r²SCAN gives HfSnTi2O8 (space group P2) (remark: doubtful) a hole effective mass (harmonic mean over directions) of 2.581 m_0.
PBEsol predicts that MgZn5O6 (space group R3) (+1.5% equibiaxial strain in (10-10)) has a hole effective mass (harmonic mean over directions) of 0.551 m_0, a strain energy Es of 2.939 meV per atom and a mean in-plane normal stress in the tension-positive convention of 2.841 GPa.
PBEsol predicts that dimagnesium silicate (space group P-3m1) (uniaxial strain ε = +1% along [0001]) has a hole effective mass (harmonic mean over directions) of 3.302 m_0, a strain energy Es of 1.022 meV per atom and a σ_uniaxial (tensile > 0) of 3.077 GPa.
mBJ gives Cu2InGaO4 (space group P-3m1) (remark: doubtful) a hole effective mass (harmonic mean over directions) of 3.944 m_0.